{"compound": "(2×1) Si(001) with H termination everywhere else", "system": "gain peak (mostly the antisymmetric Si-H stretch of SiH3 bonded to Ge) in the infrared difference spectrum (after less before, reacting groups only, field normal to the surface, 20 cm-1 line width) of the step SiH3Cl(g) → SiH3* + Cl* (at neighbouring atoms of two dimers in one row (bare Ge and bare Ge)), 2.4 nm² cell", "method": "r2SCAN+rVV10", "remark": "not checked against measurements; this method's intensities are noisy on Si and Ge, and weak ones by twofold or more; the product may have lower forms", "per-cell gain in infrared absorption intensity, given as that of one equally tall line [km/mol]": 8.6}
{"compound": "dried amorphous SiO₂ slab with a free OH coverage of 1.4 per nm² and strained Si exposed at the surface", "system": "gain peak (mostly the umbrella of CH3 bonded to Si) in the infrared difference spectrum (after less before, reacting groups only, field normal to the surface, 20 cm-1 line width) of the step O-H* + SiMe3(NMe2) → O-SiMe3* + HNMe2, 1.5 nm² cell", "method": "r2SCAN+rVV10", "remark": "not checked against measurements; one small patch, and a learned potential made the glass; the product may have lower forms", "per-cell gain in infrared absorption intensity, given as that of one equally tall line [km/mol]": 24}
{"compound": "Ge(100)-(2×1) with coadsorbed OH and H (one pair per dimer, all OH along one edge of the dimer row)", "system": "gain peak (mostly the antisymmetric C-H stretch of CH3 bonded to N) in the infrared difference spectrum (after less before, reacting groups only, field normal to the surface, 20 cm-1 line width) of the step O-H* + Hf(NEtMe)4 → O-Hf(NEtMe)3* + HNEtMe, 1.3 nm² cell", "method": "r2SCAN+rVV10", "remark": "not checked against measurements; this method's intensities are noisy on Si and Ge, and weak ones by twofold or more; the product may have lower forms", "per-cell gain in infrared absorption intensity, given as that of one equally tall line [km/mol]": 21}
{"compound": "hydroxylated α-Al₂O₃(0001) with a bridging OH density of 15.3 nm⁻²", "system": "gain peak (mostly the O-H stretch of weakly hydrogen-bonded OH bonded to two Al) in the infrared difference spectrum (after less before, reacting groups only, field normal to the surface, 20 cm-1 line width) of the step O-H* + HfCl4 → O-HfCl3* + HCl, 1.4 nm² cell", "method": "r2SCAN+rVV10", "remark": "not checked against measurements; the product may have lower forms", "per-cell gain in infrared absorption intensity, given as that of one equally tall line [km/mol]": 150}
{"compound": "β-Si₃N₄(0001) functionalized with NH₂ at 6.0/nm² and NH at 6.0/nm²", "system": "gain peak (mostly the scissor of NH2 bonded to Si) in the infrared difference spectrum (after less before, reacting groups only, field normal to the surface, 20 cm-1 line width) of the step N-MoF5* + N2H4 → N-MoF4(NHNH2)* + HF (earlier: MoF6 binds at N-H and loses F as HF; one surface proton had also moved), 1.5 nm² cell", "method": "r2SCAN+rVV10", "remark": "not checked against measurements; the product may have lower forms", "per-cell gain in infrared absorption intensity, given as that of one equally tall line [km/mol]": 22}
{"compound": "hydroxylated (001) face of monoclinic-phase HfO₂ with bridge-bonded OH at an areal density of 7.6 nm⁻²", "system": "gain peak (mostly the O-H stretch of hydrogen-bonded OH bonded to two Hf; the lower in wavenumber of 2 such) in the infrared difference spectrum (after less before, reacting groups only, field normal to the surface, 20 cm-1 line width) of the step O-H* + HfCl4 → O-HfCl3* + HCl, 1.1 nm² cell", "method": "r2SCAN+rVV10", "remark": "not checked against measurements; the product may have lower forms", "per-cell gain in infrared absorption intensity, given as that of one equally tall line [km/mol]": 2.4}
{"compound": "AlN(10-10), with one NH2 on each top Al and one H on each top N", "system": "gain peak (mostly the symmetric N-H stretch of weakly hydrogen-bonded NH2 bonded to Al) in the infrared difference spectrum (after less before, reacting groups only, field normal to the surface, 20 cm-1 line width) of the step N-H* + Hf(NMe2)4 → N-Hf(NMe2)3* + HNMe2, 0.9 nm² cell", "method": "r2SCAN+rVV10", "remark": "not checked against measurements; noisy force constants; the product may have lower forms", "per-cell gain in infrared absorption intensity, given as that of one equally tall line [km/mol]": 4.3}